DD-RSH-CAM predicts that TlGaF6 (R-3) has a computed smallest direct gap of 8.394 eV.
DFT-LDA predicts that Sr2CdO3 (Immm) has a computed smallest direct gap of 2.079 eV.
HSE predicts that CaSnSb$_2$O$_8$ (#65) has a computed smallest direct gap of 2.647 eV.
TASK gives HgF$_2$ (#62) a computed smallest direct gap of 2.293 eV.